Calculated properties

monoclinic MgZn7O8 (No. 8) / r²SCAN with spin–orbit coupling / 900 K conductivity-to-relaxation-time ratio (undoped) 0.00069 ×10¹⁸ per Ω m s
rhombohedral Cd4ZnO5 (No. 160) / r²SCAN with spin–orbit coupling (remark: The undoped crystal's own electrons and holes change the coefficient by 10 μV/K or more up to 10¹⁹ per cm³ at 300 K, up to 10²⁰ at 600 K and up to 10²⁰ at 900 K, and the second set's often at heavier doping and lower temperature too. Those values, of which some even have their sign reversed, hang on the gap, and on giving electrons and holes the same relaxation time. r2SCAN usually makes a gap too narrow. HSE06 gives these bands a gap of 1.08 eV) / 300 K conductivity-to-relaxation-time ratio (undoped) 0.19 ×10¹⁸ per Ω m s / 600 K conductivity-to-relaxation-time ratio (undoped) 1.2 ×10¹⁸ per Ω m s / 900 K conductivity-to-relaxation-time ratio (undoped) 2.7 ×10¹⁸ per Ω m s